a free-standing (001) film of 2 cation layers cut from antipolar orthorhombic (Pbca) HfO2, indexed on a 10.0 × 5.2 × 5.0 Å cell, bare by PBEsol on r2SCAN+rVV10 geometries (remark: not checked against measurements) -> total energy of the corresponding bulk phase relative to the bulk m-phase (P21/c) 42.3 meV per cation
vacuum-separated ZrO₂ (111) slab containing 4 cation planes and constructed from the non-centrosymmetric orthorhombic structure (space group Pca2_1), polar along c, both faces bare by PBEsol on r2SCAN+rVV10 geometries (remark: not checked against measurements) -> total energy of the corresponding bulk phase relative to the bulk m-phase (P21/c) 52.3 meV per cation, vacuum level (VL) offset of the +P face with respect to the −P face -0.97 eV